DFT results

HSEsol gives monoclinic ZnWO4 an elastic constant C33 of 314 GPa, an elastic constant C44 of 72.6 GPa and an elastic constant C66 of 28.9 GPa.
r2SCAN+D4 gives rock-salt SrTe in Fm-3m, No. 225 an elastic constant C33 of 86.2 GPa, an elastic constant C44 of 16.4 GPa and an elastic constant C66 of 16.4 GPa.
r2SCANh gives monticellite (CaMgSiO4) in Pnma an elastic constant C33 of 237 GPa, an elastic constant C44 of 65.3 GPa and an elastic constant C66 of 53.3 GPa.
vdW-DF2 predicts that orthorhombic LaGaO3 has an elastic constant C33 of 247 GPa, an elastic constant C44 of 79.6 GPa and an elastic constant C66 of 90.2 GPa.
r2SCAN+rVV10 gives Co2SiO4 in Pnma an elastic constant C33 of 312 GPa, an elastic constant C44 of 67.8 GPa and an elastic constant C66 of 52.4 GPa.
In experiments on Fe3Si (Fm-3m), the C44 is 135 GPa (single crystal, 293 K, ultrasonic). vdW-DF2 predicts that D03 Fe3Si has an elastic constant C33 of 241 GPa, an elastic constant C44 of 114 GPa and an elastic constant C66 of 114 GPa.
rev-vdW-DF2 predicts that NaCrSi2O6 in C2/c has an elastic constant C33 of 273 GPa, an elastic constant C44 of 66.4 GPa and an elastic constant C66 of 96.0 GPa.
Experiment gives ZnSe (F-43m) a C44 of 44.1 GPa (cubic ZnS structure). PBEsol gives sphalerite ZnSe an elastic constant C33 of 88.9 GPa, an elastic constant C44 of 39.7 GPa and an elastic constant C66 of 39.7 GPa.